crystal & symmetry & system & theory & remark & result \\
\hline
Ca3Ge0.905Sn0.095O & Pm-3m & chemically disordered alloy & HSE06 & - & calculated band gap bowing parameter -0.38 eV \\
K3NbSe4 & Pnma & N on Se's site, site 4c at 0.19 0.25 0.76 & r2SCAN+rVV10 with HSE06 band edges & further charges may be stable & number of unpaired electrons (q = 0) 1; number of unpaired electrons (q = -1) 0.00 \\
YCu2O4 (yttrium copper oxide) & I41/a & (110) surface, O-terminated, with 2 Cu beneath & r2SCAN & - & electron work function 5.49 eV \\
intermetallic TmRhSn(10-10) surface & P-62m & Tm-terminated, with Rh beneath & r2SCAN & - & electron work function 3.75 eV \\
AgAlTe2 (silver aluminum ditelluride) & I-42d & point defect F_Te & r2SCAN+rVV10 with HSE06 band edges & - & (-/+) charge transition level above the VBM 0.95 eV; (-/+) charge transition level below the CBM 1.16 eV \\
InOF (indium oxide fluoride) & Fddd & (011) surface, terminated by a half layer of F, with O beneath, from the bulk band edges & r2SCAN & - & E_vac − E_VBM 7.19 eV \\
Be2Ge2As3P(100) surface & C2 & terminated by a half layer of As, with BeGe beneath, from the bulk band edges & HSE06 & - & CBM depth below vacuum 4.23 eV \\
La2S3 & Pnma & Sm on La's site, site 4c at 0.26 0.25 0.96 & r2SCAN+rVV10 with HSE06 band edges & - & number of unpaired electrons outside 4f shells in charge state +1 1; number of unpaired electrons outside 4f shells in charge state 0 0.00 \\
intermetallic Sr3Al2Sn2 & Immm & neutral point defect V_Sr, 4j, frac. coords. 0.5 0 0.18, μ_Sr at the Sr-rich limit & r2SCAN & - & E_form 2.31 eV \\
Ca2Ge7O16 & P-4b2 & Ge vacancy, site 2d at 0 0.5 0.5 & r2SCAN with HSE06 band edges & further charges may be stable & (4-/2-) charge transition level above the VBM 3.89 eV; (4-/2-) charge transition level below the CBM 1.17 eV \\
Ti3Sn7O20 (titanium tin oxide) & Cmmm & self-trapped hole polaron & r2SCAN & - & trapping energy E_trap 0.29 eV; Et − Ev 1.28 eV; structural distortion energy ΔE_dist 0.99 eV; migration barrier 0.20 eV \\
YMg10Ag2 & Fmmm & (010) surface, ending in half a plane of Ag over 2 Mg & r2SCAN & - & azimuthally averaged tensile surface stress -0.2 N/m \\
MgSrSbF(101) surface & P4/nmm & Sr-terminated, with MgF beneath & r2SCAN & - & displacement of surface strontium atoms away from the middle of the slab -0.45 angstrom \\
intermetallic MnPtAl(0001) surface & P63/mmc & Mn-terminated, with PtAl beneath & r2SCAN & - & electron work function 3.22 eV \\
intermetallic WRu7(10-10) surface & P-6m2 & terminated by 2 Ru, with WRu beneath and, on the other side, terminated by 2 Ru, with 2 Ru and WRu beneath & r2SCAN & - & mean E_surf 2.99 J/m2; average isotropic surface stress (positive = tensile) 3.6 N/m \\
LuBiB2O6 & R-3 & point defect Pb_Bi & r2SCAN with HSE06 band edges & - & number of unpaired electrons (q = +1) 0.00; number of unpaired electrons (q = 0) 1; number of unpaired electrons (q = -1) 0.00 \\
KLaS2 (potassium lanthanum sulfide) & R-3m & point defect S_i & r2SCAN+rVV10 with HSE06 band edges & - & (0/2+) charge transition level above the VBM 0.71 eV; (0/2+) charge transition level below the CBM 2.78 eV; (2-/0) charge transition level above the VBM 2.91 eV; (2-/0) charge transition level below the CBM 0.58 eV \\
SnHfSrBaO6(110) surface & F-43m & terminated by a half layer of O, with BaSrHfSnO2 beneath, from the bulk band edges & r2SCAN & - & CBM depth below vacuum 1.76 eV \\
Pd9Te4 & P21/c & (001) surface, ending in Te over Pd4Te & r2SCAN & - & displacement of surface tellurium atoms away from the middle of the slab -0.07 angstrom \\
SrMg2N2 (strontium magnesium nitride) & P-3m1 & electron trapped by its own lattice distortion & r2SCAN & no self-trapped carrier was found & trapping energy E_trap 0.00 eV \\
Cu2CdGeSe4 (copper cadmium germanium selenide) & Pmn21 & point defect Li_Cd, under the most favorable growth conditions for the defect & r2SCAN with HSE06 band edges & - & defect formation energy ΔHD,q (q = 0, EF = EV) 0.63 eV; defect formation energy ΔHD,q (q = -1, EF = EV) 0.68 eV \\
AgCuAl2Se4 (silver copper aluminum selenide) & I-42m & (001) surface, terminated by Ag (out of AgCu), with 2 Se beneath, from the bulk band edges & HSE06 & - & CBM depth below vacuum 3.31 eV \\
BiS2 (bismuth disulfide) & C2/m & (001) surface, S-terminated, with Bi, S and S beneath, from the bulk band edges & HSE06 & - & CBM depth below vacuum 3.77 eV \\
AgGeSiP3 & Cm & point defect V_Ge, under the most favorable growth conditions for the defect & r2SCAN with HSE06 band edges & further charges may be stable & formation energy ΔEf with the Fermi level at the center of the bandgap 1.04 eV \\
Y2PdSi2 (yttrium palladium silicide) & C2/m & (20-1) surface, Y-terminated, with Si, Y and Si beneath & r2SCAN & - & displacement of surface yttrium atoms away from the middle of the slab -0.19 angstrom \\
Cr3GaN & P-4m2 & neutral N vacancy, N-rich & r2SCAN & - & unrelaxed defect formation energy 2.61 eV; net moment change 0.0 μB \\
intermetallic Sc2AuGa2(110) surface & P4/mbm & Sc2Ga2-terminated, with Ga beneath & r2SCAN & - & electron work function 4.05 eV \\
Cr0.25Ni0.75B & Cmcm & chemically disordered alloy & r2SCAN & - & mean atomic volume 8.1 Å^3/atom \\
ZrVP (zirconium vanadium phosphide) & Pnma & (001) surface, Zr-terminated, with P beneath & r2SCAN & - & displacement of surface zirconium atoms away from the middle of the slab -0.09 angstrom \\
rutile tin(IV) oxide & P42/mnm & V_O-Nb_Sn pair & PBE0 & - & metastable (2+/3+) charge transition level above the VBM 2.70 eV; metastable (+/2+) charge transition level above the VBM 2.63 eV \\
KGeH & P21/m & - & HSE06 & - & calculated electronic band gap of a single layer 0.92 eV \\
TlTi5Se8 (thallium titanium selenide) & C2/m & (20-1) surface, terminated by a half layer of Tl, with Se beneath & r2SCAN & - & m_loc of the uppermost Ti sites 0.38 μB \\